With r2SCAN meta-GGA, we obtain for monoclinic Ir₃Ba₂O₁₀ (space group C2/m) a single-crystal elastic constant C11 of 268 GPa, a single-crystal elastic constant C12 of 93.8 GPa, a single-crystal elastic constant C13 of 74.4 GPa, a single-crystal elastic constant C22 of 221 GPa, a single-crystal elastic constant C23 of 90.2 GPa and a single-crystal elastic constant C33 of 190 GPa.

Calculations on monoclinic GdCBr (space group C2/m) with r2SCAN+rVV10 yield a single-crystal elastic constant C46 of 0.2 GPa.

Calculations on rhombohedral GaIn₃Rh₃ (space group R3̄m) with r2SCAN meta-GGA yield a single-crystal elastic constant C11 of 233 GPa, a single-crystal elastic constant C12 of 115 GPa, a single-crystal elastic constant C13 of 96.7 GPa, a single-crystal elastic constant C33 of 242 GPa, a single-crystal elastic constant C44 of 39.7 GPa and a single-crystal elastic constant C14 of 27.1 GPa.

With r2SCAN meta-GGA, we obtain for monoclinic AgSiTeO₆ (space group C2/c) a single-crystal elastic constant C44 of 36.4 GPa, a single-crystal elastic constant C55 of 25.7 GPa, a single-crystal elastic constant C66 of 82.0 GPa, a single-crystal elastic constant C15 of 2.5 GPa, a single-crystal elastic constant C25 of 0.9 GPa and a single-crystal elastic constant C35 of 8.4 GPa.